HfO2 (Pca21), C on O's site next to Si on Hf's site, charge -1, spin 1/2, on the O site with 4 Hf at a mean 2.18 Å, about C1 symmetry, nucleus: O with 1 Si at 1.69 Å and 2 Hf at 2.07 to 2.24 Å, 2.64 Å from the atom with the most spin
functional: PBEsol on HSE06 geometries
remark: this charge is never the stable one; the electron may be partly the host's own
¹⁷O A_iso: -10.5 MHz
¹⁷O dipolar hyperfine coupling T (A∥ = a_iso + 2T): -5.66 MHz
oxygen-17 quadrupole coupling constant (QCC): 3.02 MHz
spin-up minus spin-down electron count in the atom's Voronoi cell: 0.037 electrons

silicon carbide (No. 186), C on Si's site at the Si core of the basal 90° Shockley partial, 4H polytype, Burgers vector 1/3⟨1-100⟩, line along ⟨11-20⟩, glide plane (0001), core structure: glide set, with the single-period reconstruction, one defect per 12.3 Å of line
functional: HSE06 on r2SCAN geometries
remark: not checked against measurements
thermodynamically stable defect charge state at the core, midgap Fermi level: 0.00 e
stable q (bulk site, E_F − E_V = E_g/2): 0.00 e
charge transition level ε(+2/+1) at the dislocation core, relative to the bulk VBM: 1.16 eV
charge transition level ε(+1/0) at the dislocation core, relative to the bulk VBM: 1.45 eV
charge transition level ε(0/-2) at the dislocation core, relative to the bulk VBM: 2.54 eV

hexagonal gallium nitride, v_Ga-Al_Ga pair, charge -2, C1 symmetry, local vibrational mode: the 3rd highest of 5 found about its light atoms, in a phonon gap
functional: HSE06 at r2SCAN's lattice
remark: its lab check passed, but had no case like this
vibrational frequency in the harmonic approximation: 461 cm-1

amorphous AlF3, reaction Al* + 3 F* + 2 NH3(g) → Al vacancy + AlF3(NH3)2(g) at a top Al atom (originally bonded to 5 F), 1.39 nm² cell
functional: ωB97M-V//r2SCAN+rVV10
remark: not checked against measurements; one site of one small amorphous model
ΔE_overall per atom removed: 1.48 eV

the reaction Mo((CH3)3CN)2Cl2* → Mo((CH3)3CN)Cl2* + (CH3)3CN* on Mo(110) precovered with 11.4 O per nm², 1.75 nm² cell
functional: r2SCAN+rVV10//rev-vdW-DF2
remark: the same calculation in rev-vdW-DF2 missed its lab check on clean surfaces' barriers; the layer has a lower arrangement that the search missed; the layer rearranges into a higher form than its reference, and a lower one may exist; the clean surface was searched harder than the layer
TS energy shift, covered minus clean surface, gas-referenced: 4.06 eV

rhombohedral bismuth telluride, Be_Bi center
functional: r2SCAN+rVV10 with HSE06 band edges + a hydrogenic model with r2SCAN's band mass
remark: spin-orbit coupling matters here, and is left out; this method missed its lab check
(0/-) thermodynamic transition level above the valence band edge: 0.00 eV
(0/-) thermodynamic transition level below the conduction band edge: 0.84 eV

interstitial H near the interface of pseudomorphic Si on Si0.75Ge0.25(001), 4.1 Å into the Si from interface 1, bonded to 2 Si at charge +1, bonded to 1 Si at charge -1
functional: TASK
remark: one site in one model; a metastable level in HSE06; the same calculation in HSE06 missed its lab check
E_t − E_v (+1/0), Si0.75Ge0.25: 0.52 eV
E_t − E_v (0/-1), Si0.75Ge0.25: 0.42 eV

the gas-phase dissociative electron attachment e⁻ + Zr(SiMe3)(OMe)3 → Zr(SiMe3)(OMe)2⁻ + OCH3
functional: PBE0-D3(BJ)//ωB97X-D3(BJ)
remark: not checked against measurements; a ground state's spin is unsure
thermochemical onset at 0 K: 4.47 eV

a-SiO2 with 4.1 F atoms/nm², etch step (*O)2SiF2 + HF(g) + HF(g) → (*O)SiF3 + *OH + HF(g) (HF breaking the Si-O back bond, with a second HF as the proton's relay; once the site has reacted with 1 HF), site: Si, initial bonds: F 1.56 Å, F 1.57 Å, O 1.60 Å, O 1.60 Å, bond broken: 1.60 Å, cell area: 1.45 nm²
functional: rev-vdW-DF2//r2SCAN+rVV10
remark: not checked against measurements; one patch of a glass that a learned potential made; one site of one small amorphous model; the surface is metastable, as it has a lower form
total binding energy of the two coadsorbed reactants relative to the free molecules and surface (negative if bound): -0.79 eV
ΔE (separated reactants → separated products): -0.63 eV
reaction energy from separated reactants to adsorbed products: -1.01 eV
E_des of the gaseous product: 0.38 eV

IrF6 adsorbed on Si-terminated IrSi(011) (axes b < a < c) precovered with 7.6 Si per nm², 1.57 nm² cell
functional: rev-vdW-DF2
remark: this method missed its lab check on clean surfaces; the surface itself rearranges; an adsorbed state may be short-lived; it may split as it lands
adsorption energy, with more negative values meaning stronger binding: -5.89 eV

amorphous indium gallium oxide with an atomic In:Ga ratio of 1:1, O atom (of a hydroxyl; neighbours Ga at 1.92 Å (which has 4 O), In at 2.14 Å (5 O); H at 1.007 Å; 1.01 Å from the defect) at interstitial H (charge -1; as a hydroxyl; nearest metals Ga at 2.3 Å, Ga at 2.5 Å, In at 2.5 Å, In at 3.2 Å and In at 3.2 Å)
functional: r2SCAN
remark: such values missed their lab check; a learned potential made the glass; metals trap two of the electrons, and in HSE06 such forms are almost never as stable as charge +1; includes a lasting rearrangement of the glass
C_Q(¹⁷O): 5.44 MHz
quadrupolar asymmetry: 0.73

N on O's site near the interface of amorphous SiO2 on amorphous InGaZnO4, 2.5 Å into the amorphous InGaZnO4 from interface 1, at a site bonded to 1 Ga + 1 In + 1 Zn
functional: HSE06
remark: one site in one model; this method missed its lab check
isotropic N-14 hyperfine coupling constant of the atom with the largest spin density, charge state +4: 47.0 MHz

rupture of the Si–O bond in the Si(OH)2-O moiety of the Si(OH)2O(SiH2O) ring (a cluster mimicking strained SiO2) by H3PO4 in aqueous medium, 3 additional explicit water molecules, 1 M etchant, associative mechanism
functional: ωB97M-V/SMD//B3LYP-D4
remark: this method missed its lab check; no saddle was found, so a constrained structure stands in for it
E_elec of transition state TS2 (Si–O cleavage with 3-fold H transfer) relative to the sum of the isolated reactant energies: -52.6 kJ mol⁻¹

elementary step SiH3Cl* → SiH2Cl* + H* on NiSi(111) (Ni/Si termination, PF3 precoverage 2.6 nm⁻²), 1.16 nm² of surface per periodic cell
functional: optB88-vdW//rev-vdW-DF2
remark: not checked against measurements; an adsorbed state may be short-lived
reaction energy with each species adsorbed separately: -1.35 eV

substitutional W on the Ru site in amorphous Ru50Ti50, arithmetic mean over sites
functional: PBEsol on r2SCAN geometries
remark: the same calculation in r2SCAN missed its lab check; a learned potential made the glass; sites were chosen for an easy hop of the host's atom
relative activation energy for vacancy hopping vs Ru (barrier difference less binding): 0.06 eV

α-alumina, Y_Al-C_Al pair, charge 0, spin 1/2, about C1 symmetry, nucleus: Al with 6 O at 1.78 to 2.18 Å, 3.16 Å from the atom with the most spin, mean of 2 alike
functional: HSE06
remark: the sign means little, as η is near 1
²⁷Al quadrupolar coupling constant: -8.43 MHz
η_EFG: 0.93

MgZnSe2 (P-4m2), interstitial Ti, an ordered alloy
functional: DD-RSH-CAM
remark: a lower state may be missing; this method missed its lab check on levels
zero-phonon line for hole capture in charge state +1: 2.56 eV
reorganization energy for hole capture by the q = +1 defect: 0.33 eV
avg. phonon energy (h⁺ capture at q = +1): 31 meV
lower-bound Huang-Rhys factor for capture of a hole by the defect with charge +1: 10.8
classical energy barrier for hole capture by multiphonon emission at charge +1: 3.79 eV
free-to-bound emission peak (radiative hole capture, initial q = +1): 2.23 eV

non-crystalline Al3O3N, reaction Al-N + NH3 → Al-NH2 + H-N of one molecule with one Al-N bond, at one 1.88 Å bond picked for a low transition state and for a low product, with the attacked Al bonded to 4 O and 1 N, and the leaving N to 4 Al at angles of 89°, 109° and 110° to the bond, at the transition state
functional: r2SCAN+rVV10
remark: a learned potential made the glass; other bonds change too; the attacked bond doesn't fully break
imaginary normal-mode frequency with the remainder of the glass matrix immobilized: 1210 cm-1
r(Al_attacked–N_leaving): 1.94 Å
Al(attacked)–N(molecule) distance: 2.45 Å
separation between the incoming molecule's N and the transferred H: 1.32 Å
distance of the transferred hydrogen atom from the leaving nitrogen atom: 1.38 Å

a free-standing (001) film of 6 cation layers cut from tetragonal (P42/nmc) Hf0.5Zr0.5O2, indexed on a 3.6 × 3.6 × 5.2 Å cell, Hf and Zr in alternate planes, at +1.5% biaxial strain, bare
functional: HSE06 on r2SCAN+rVV10 geometries
remark: not checked against measurements; it may have no barrier to the lower form; only metastable
γ_surf (mean of both faces, relative to the equally strained crystal): 1.2 J/m2
relative energy (unstrained monoclinic P21/c bulk taken as zero): 479.9 meV per cation
absolute value of the vacuum-level discontinuity across the film: 0.00 eV

GaAs (F-43m), Au on Ga's site at the As core of the Frank partial of vacancy type, Burgers vector 1/3⟨111⟩, line along ⟨110⟩, fault plane (111), lowest core structure found, one defect per 16.0 Å of line
functional: r2SCAN
remark: this method missed its lab check in Si; the clean core has a lower form, which was corrected for; the core shifts or is rebuilt, so it depends on the defects' spacing
defect–dislocation interaction energy at E_F = E_g/2 above the VBM, attraction counted as positive, charge 0 at the core and -1 in bulk: 1.81 eV
binding energy to the dislocation in charge state +1 (positive = attractive): 2.15 eV
binding energy to the dislocation in charge state 0 (positive = attractive): 2.02 eV
binding energy to the dislocation in charge state -1 (positive = attractive): 1.29 eV
binding energy to the dislocation in charge state -2 (positive = attractive): 1.08 eV

elementary step *IrO → *Ir + *O on Ir(100)
functional: harmonic transition-state theory on rev-vdW-DF2
remark: this method missed its lab check on barriers; a much lower path may exist
log10 k_fwd (s⁻¹) at 200 °C: -4.9
log10 k_fwd (s⁻¹) at 300 °C: -1.8
log10 k_fwd (s⁻¹) at 400 °C: 0.4
log10 of the reverse rate constant in s⁻¹ at 300 °C, per site at unit coverages: 6.3

amorphous InGaZnO4 (cooled at 270 K/ps), O atom (neighbours Ga at 1.87 Å (which has 4 O), Zn at 1.95 Å (4 O), Zn at 2.01 Å (5 O), Zn at 2.43 Å (5 O)), defect-free, quenched sample 6, 1 eV broadening, energy scale calibrated to ZnO's measured peak
functional: LAK with a full core hole on r2SCAN geometries
remark: such values missed their lab check; a learned potential made the glass
O K-edge absorption threshold (taken at a cross-section of 0.25 Mb): 532.15 eV
centroid energy of the O K-edge absorption spectrum between 528 and 548 eV: 538.35 eV
E_peak (O K-edge XAS, peak 1 of 2): 534.8 eV
energy position of oxygen K-edge XANES peak 2 of 2: 541.4 eV

bare Ru(0001), band of the C-H stretch of CH3 bonded to N (the higher in wavenumber of 2 such; 2 modes per cell) at the reacting site before the step SiMe3* → SiMe2* + Me* (earlier: SiMe3(NMe2) dissociates at its bond to NMe2), 1.0 nm² cell
functional: rev-vdW-DF2
remark: not checked against measurements
integrated IR absorption intensity per cell, polarised along the surface normal: 39 km/mol

a single Ir adatom on bare C54-TiSi2(001)
functional: RPBE
remark: the same calculation in r2SCAN+rVV10 missed its lab check on metal adatoms; the adatom is metastable, as it's lower once it enters or rearranges the surface; the thin slab distorts; the surface is metastable, as it has a lower form
adatom adsorption energy, E_ads = E(slab+atom) − E(slab) − E(atom): -6.795 eV

oxidation of SiF3-H at the Si-H bond by aqueous H2O2 in the presence of NH3, multi-step oxidation pathway, 3 extra explicit waters, 1 mol L⁻¹ pre-associated etchant
functional: ωB97M-V/C-PCM//B3LYP-D4
remark: this method missed its lab check; probably too high, as this functional overestimates saddles with a long O-O bond
Gibbs energy of the third transition state relative to the separated reactants (H-O forms, Si-H breaks, O-O breaks and H transfer, 25 °C): 56.7 kJ/mol

amorphous indium gallium oxide with an atomic In:Ga ratio of 1:5, O atom (neighbours Ga at 1.89 Å (which has 5 O), Ga at 1.93 Å (5 O), In at 2.05 Å (5 O)), defect-free melt-quenched model 3, after rearrangement to a lower-energy configuration, 1 eV broadening, energies calibrated against the measured peak of ZnO
functional: r2SCAN with a full core hole
remark: not checked against measurements; a learned potential made the glass
O K-edge absorption intensity at the top of peak 1 of 3 (as a cross section): 1.14 Mb
O K-edge absorption cross section at the 2nd of 3 peaks: 0.96 Mb
O K-edge absorption cross section at the 3rd of 3 peaks: 0.66 Mb

a-InGaZnO (In:Ga:Zn = 5:1:3), In atom (with a share of the trapped electrons; neighbours O at 2.12, 2.14, 2.31 and 2.56 Å; nearest metal In at 2.83 Å; 1.66 Å from the defect) at an O vacancy holding one H (charge -1; as H on metal; the missing O was bonded to 2 In and 2 Zn; nearest metals In at 1.7 Å, In at 2.0 Å, Zn at 2.3 Å, Zn at 2.9 Å and Ga at 3.6 Å)
functional: HSE06 on r2SCAN geometries
remark: such values missed their lab check, which had only other elements; a learned potential made the glass; it may ionize in a larger cell; metals trap two of the electrons, and in HSE06 such forms are almost never as stable as charge +1; the sign means little, as η is near 1
¹¹⁵In quadrupolar coupling constant C_Q: 318 MHz
quadrupolar asymmetry: 0.85

excess Zn atom in non-crystalline Pd80Si20, inserted into the largest voids, then relaxed, average over sites
functional: r2SCAN
remark: a learned potential made the glass
Bader charge of Zn at the saddle point of the lowest-barrier hop: 0.52 e
QTAIM atomic volume of Zn at the saddle point of the hop with the smallest migration barrier: 11.3 Å^3
magnetic moment of Zn at the saddle point of the jump with the lowest migration barrier: 0 μB
NN distance of Zn (saddle point, lowest-barrier hop): 2.40 Å

amorphous In-Ga-Zn oxide (In:Ga:Zn = 10:1:1), O atom (bonded to 2 In and 1 Zn; 2.64 Å from the defect) at an O vacancy (charge +2; the missing O was bonded to 3 In; nearest metals In at 1.8 Å, In at 2.4 Å, In at 2.5 Å, In at 3.2 Å and In at 3.3 Å)
functional: LAK on r2SCAN geometries
remark: such values missed their lab check; a learned potential made the glass; the sign means little, as η is near 1
C_Q(¹⁷O): -4.03 MHz

monoclinic gallium oxide, Si_Ga-Li_Ga pair, most stable configuration of each charge state
functional: HSE06
remark: the supercell may bias an open shell's anisotropy; not checked against measurements
lowest eigenvalue of the elastic dipole tensor in charge state 0 (positive for lattice expansion): -6.7 eV
P_2 (q = 0), elastic dipole tensor eigenvalue with P_1 ≤ P_2 ≤ P_3 (positive for expansion): -3.3 eV
maximum eigenvalue of the elastic dipole tensor P_ij for q = 0 (positive = expansive): -0.5 eV

heavily tellurium-doped BAs (F-43m, 1.1×10²¹ dopant atoms/cm³ on 3.12% of the arsenic sites), periodically doped with neutral impurities, r2SCAN cell parameters from before doping, excluding SOC
functional: TASK on r2SCAN geometries
remark: not checked against measurements
VBM shift upon doping, with host-core alignment: -0.055 eV
spectral weight P_Km(k) of the valence band edge state: 100 %
proportion of the VBM wavefunction residing on Te: 2.1 %
host-core-aligned shift of the conduction band minimum (CBM) with doping: -0.108 eV
spectral weight retained by the conduction band edge: 99 %
Te character of the CBM: 6.6 %

O vacancy with 2 added F atoms near the amorphous Al2O3/amorphous InGaZn4O7 interface, depth in a-InGaZn4O7 = 1.0 Å, relative to interface 1
functional: HSE06
remark: one site in one model; a lower structure may be missing; not checked against measurements
binding energy, positive = bound, referenced to 2 separate F interstitial atoms 7.0 Å into the amorphous InGaZn4O7, at E_F = E_V(a-InGaZn4O7): 0.76 eV
dissociation energy into 2 separate interstitial F atoms 7.0 Å into amorphous InGaZn4O7 (positive if bound), Fermi level at midgap in amorphous InGaZn4O7: 0.76 eV